Crystal	Case	Method	Remark	Result
the reaction HfI3* → HfI2* + I* on Hf/N-terminated HfN(100)	-	r2SCAN+rVV10//rev-vdW-DF2	the same calculation in rev-vdW-DF2 missed its lab check	activation barrier from the adsorbed reactant 0.26 eV
hydroxylated monoclinic HfO₂(1̄11) with 2.3×10¹⁴ cm⁻² terminal and 2.3×10¹⁴ cm⁻² bridging OH groups	reaction O-Ta(NtBu)(NEt2)2* + H2O → O-Ta(NtBu)(NEt2)(OH)* + HNEt2 (co-reactant's ligand exchange; following O-H* + Ta(NtBu)(NEt2)3 → O-Ta(NtBu)(NEt2)2* + HNEt2; the grafted Ta is bonded to two O of the surface), 1.31 nm² slab cell	RPBE//r2SCAN+rVV10	r2SCAN+rVV10 missed its lab check on barriers; a higher saddle may lie on the way; the barrier may be largely the molecule's release from another site	activation barrier (from the adsorbed state) 0.74 eV; transition-state energy (relative to the separated reactants) 0.25 eV; reverse barrier (from an intermediate) 1.03 eV
baddeleyite (zirconium dioxide)	C substituting for O (C_O), O sublattice position coordinated by 3 Zr atoms, mean separation 2.09 Å, total spin magnetization 1 μB (charge state +1), 0 μB (charge state 0), metastable state of the 0 defect	DFT-HSE06	one charge is never the lowest (negative U)	mass-weighted displacement ΔQ between the charge states (+1/0) 1.93 amu^½ Å; largest displacement of an atom between the charge states (+1/0) 0.12 Å
α-quartz SiO2(10-10) with 7.6 vicinal silanols per nm²	ordered monolayer of the aminosilane C22H49NSi (O-H* + R-SiMe2(NMe2) → O-SiMe2R* + HNMe2, R = octadecyl), molecules packed at 2.55 per nm², 2 to a cell	optB88-vdW on rev-vdW-DF2 geometries	not checked against measurements	reaction energy per molecule (from the uncoated surface and the gas, negative if favourable) -2.64 eV
a free-standing (0001) film of 7 cation layers cut from α (corundum, R-3c) Al2O3	indexed on a 4.8 × 4.8 × 13.0 Å cell, 2×2 cell, bare, doped with 2 Mg for Al and 1 O vacancy per 78 Å² cell, dopants in the middle layers	r2SCAN+rVV10	not checked against measurements; the k-mesh can miss a band edge	ionisation energy (mean of both faces) 6.67 eV; electron affinity (mean of both faces) 2.48 eV; theoretical band gap (counting any surface states) 4.2 eV
an O vacancy with added 2 F near the interface of amorphous Al2O3 on SnO(001)	2.7 Å into the SnO from interface 1	HISS	one site in one model; includes a wider rearrangement of the stack; a lower state of another sort isn't counted; its depth differs with its charge; not checked against measurements	binding energy (positive if bound) relative to 2 free F atoms (Fermi level at the VBM of SnO) 7.79 eV; binding energy (positive if bound) relative to 2 free F atoms (Fermi level at mid-gap of SnO) 8.19 eV; binding energy (positive if bound) relative to 2 free F atoms (Fermi level at the CBM of SnO) 8.59 eV
polar Pca2₁ ZrO₂ with cation-site fractions of 6.25% Ca and 6.25% Mo	stress-free, single Zr₂₈Ca₂Mo₂O₆₄ special quasirandom structure, collective polarization reversal through the nonpolar tetragonal intermediate	HSE06 on r2SCAN+rVV10 geometries	-	theoretical band gap (at the transition state) 3.4 eV
grain-boundary Hf in bcc Mo, S3 (111)[11̄0] symmetric tilt boundary	solute concentration at the boundary of 1 atom/0.69 nm²	DFT-r2SCAN	only its sign was checked against measurements	Rice-Wang change in the work of separation per solute atom (negative if embrittling) (solute at its most stable site on either fracture surface) -0.19 eV; change in the work of separation per area (solute at its most stable site on either fracture surface) -0.04 J/m²